Calculated properties

cubic VMnAl$_{2}$ [F$\bar{4}$3m] was studied in HLE17 (remark: doubtful: the gap is so narrow that the bands may be inverted), where its effective mass of electrons equals 0.66 m0.
hexagonal TlCoCl$_{3}$ [P6$_{3}$/mmc] was studied in TM, where its calculated bandgap equals 0.0 eV.
hexagonal KLaS$_{2}$ [P6$_{3}$/mmc] was studied in GGA-PBEsol, where its Debye temperature from elastic constants equals 273.8 K.
monoclinic SrGe$_{2}$Br$_{5}$Cl [Cm] was studied in r2SCAN meta-GGA (remark: doubtful), where its effective mass of electrons equals 0.71 m0.
Within PBEsol+DMFT, Heusler ScCo$_{2}$Sn (+1.5% isotropic strain within the (001) plane) is found to have a largest long-lived d-shell local moment in the paramagnetic state of 0.510 μ_B, a maximum equal-time d-shell moment of 1.446 μ_B and a quasiparticle mass renormalization of 2.097.
Within DFT-LDA, Y4GaN5 [Immm] (remark: doubtful: it includes the strain energy of another functional's geometry) is found to have a formation enthalpy of -1.6 eV/atom.
AuAlO2 [P63/mmc] (on the lattice of AuRhO2) was studied in HSE12s, where its calculated bandgap equals 2.0 eV.
Within r2SCAN meta-GGA, hexagonal Mg$_{5}$Zn [P$\bar{6}$2m] is found to have a basal-plane resistivity due to electron-phonon scattering at 300 K of 9.255 μΩ·cm, a c-axis electron-phonon resistivity at 300 K of 6.404 μΩ·cm, an electron-phonon coupling constant λ of 0.309 and an average distance an electron travels between collisions at 300 K of 15.94 nm.
cubic HfAu$_{2}$Al [Fm$\bar{3}$m] was studied in DFT-LDA, where its cell volume per atom equals 17 Å³/atom.
Within r²SCAN+D3(BJ), SiP [P-3m1] (+0.5% biaxial strain in the (0001) plane) is found to have an E$_{strained}$ − E$_{unstrained}$ of 0.654 meV/atom and an average of the two in-plane principal stresses (tension taken as positive) of 1.045 GPa.
Within GGA-PBEsol, orthorhombic Sn$_{7}$C [Pmm2] is found to have a cell volume per atom of 29 Å³/atom.
Within HSE06 hybrid DFT, tetragonal Y$_{3}$PdAg$_{2}$ [P4/mmm] (at the lattice parameters of Sc$_{3}$PdAg$_{2}$) is found to have a near-Fermi-level density of states (DOS, window half-width ≈ 0.2 eV) of 0.572 states/eV per atom.
tetragonal Mg$_{3}$TiPd$_{4}$ [P4/mmm] was studied in GGA-PBEsol, where its lowest zone-center optical phonon frequency (negative if imaginary) equals 67.23 cm-1.
Cs2AuCdI [P4/nmm] was studied in GGA-PBEsol (remark: without LO-TO splitting), where its highest phonon wavenumber at q = 0 (without LO–TO splitting) equals 133 cm-1.
rhombohedral ordered Mg$_{0.6}$Zn$_{0.4}$O [R$\bar{3}$m] (-0.8% isotropic strain within the (0001) plane) was studied in rigid-ion Morse (force field), where its E$_{strained}$ − E$_{unstrained}$ equals 1.391 meV/atom and its average of the two in-plane principal stresses (tension taken as positive) equals -3.025 GPa.
Within optB88-vdW, hexagonal CaAuAs [P$\bar{6}$m2] (remark: without LO-TO splitting) is found to have a highest phonon wavenumber at q = 0 (without LO–TO splitting) of 177 cm-1.
cubic Pd$_{3}$In [Pm$\bar{3}$m] (uniaxial strain ε = -0.8% along [110]) was studied in HSEsol, where its cell volume per atom equals 15 Å³/atom.
Within rev-vdW-DF2, monoclinic P$_{2}$Se [P2$_{1}$/m] is found to have a formation enthalpy of 0.0 eV/atom.
NaHgSbO4 [I-4] was studied in HSE12s (remark: doubtful: it relaxed to a cell whose proportions differ from the given one's by over 8%), where its C44 equals 11.71 GPa.
Within GGA-PBEsol, hexagonal Ti$_{3}$Ir$_{2}$Ge$_{3}$ [P$\bar{6}$2m] is found to have a cell volume per atom of 16 Å³/atom.
Within r2SCAN meta-GGA, cubic Cs$_{2}$SiH$_{6}$ [Fm$\bar{3}$m] is found to have a hole effective mass (harmonic mean over directions) of 2.032 m0, a Hill shear modulus of 8.73 GPa, a Hill-averaged Young's modulus of 22.55 GPa, a C11 of 29.00 GPa and a C12 of 12.55 GPa.
trigonal NbMoSe$_{3}$Te [P3m1] (-3% isotropic strain within the (0001) plane) was studied in rev-vdW-DF2, where its near-Fermi-level density of states (DOS, window half-width ≈ 0.2 eV) equals 0.552 states/eV per atom, its E$_{strained}$ − E$_{unstrained}$ equals 23.89 meV/atom and its average of the two in-plane principal stresses (tension taken as positive) equals -5.801 GPa.
Al5P2As2Bi [R3m] (-1.5% biaxial strain in the (0001) plane) was studied in HSEsol, where its calculated bandgap equals 0.0 eV.
Within DFT-LDA, monoclinic Ti$_{2}$BiSbAs$_{2}$ [Cm] is found to have a near-Fermi-level density of states (DOS, window half-width ≈ 0.4 eV) of 0.365 states/eV per atom and an energy relative to the composition-weighted average of Ti$_{2}$BiSb$_{3}$ and Ti$_{2}$BiAs$_{3}$ in their Fmm2 forms of 9.395 meV/atom.
cubic Lu$_{2}$Si$_{2}$O$_{7}$ [Fd$\bar{3}$m] was studied in MACE-MPA-0 (machine-learned potential), where its lowest zone-center optical phonon frequency (negative if imaginary) equals 33.13 cm-1.
BaAl2SiSe6 [P1] (+2.4% biaxial strain in the (010) plane) was studied in MACE-MPA-0 (machine-learned potential), where its lowest zone-center optical phonon frequency (negative if imaginary) equals 32.66 cm-1.
tetragonal PtPd$_{2}$Cd [P4/mmm] was studied in HSE06 hybrid DFT, where its near-Fermi-level density of states (DOS, window half-width ≈ 0.2 eV) equals 0.488 states/eV per atom, its average Fermi velocity equals 6.016 10⁵ m/s, its Hill shear modulus equals 41.53 GPa, its Hill-averaged Young's modulus equals 114.9 GPa, its C11 equals 203.6 GPa and its C12 equals 125.8 GPa.
Within GGA-PBEsol, monoclinic Ni$_{8}$AgAu [P2/m] is found to have a lowest zone-center optical phonon frequency (negative if imaginary) of 59.61 cm-1.
Within HSE06 hybrid DFT, CaPtSiGe2 [I4mm] is found to have a calculated bandgap of 0.0 eV.
Experiment gives CaTiO3 (Pnma) a formation enthalpy of -1660.6 kJ/mol (298 K). Within r2SCAN meta-GGA, rhombohedral CaTiO$_{3}$ [R3c] is found to have a formation enthalpy of -3.4 eV/atom.
YMn2GeSi [I4mm] was studied in DFT-LDA, where its near-Fermi-level density of states (DOS, window half-width ≈ 0.2 eV) equals 0.589 states/eV per atom, its spin polarisation near the Fermi level equals -9.27 % and its highest spin moment of any atom equals 1.706 μ_B.
PdTeI2 [P21/m] was studied in r²SCAN+D3(BJ), where its near-Fermi-level density of states (DOS, window half-width ≈ 0.4 eV) equals 0.183 states/eV per atom.